Computed values

fcc Cu Σ9 (221)[1-10] symmetrical tilt grain boundary with Sb impurity, substituting for Cu 3.4 Å from the boundary plane, one solute atom per 0.77 nm²
functional: r2SCAN meta-GGA
remark: this method missed its lab check
energy change on moving the solute from a substitutional site in bulk Cu to the segregation site: 0.01 eV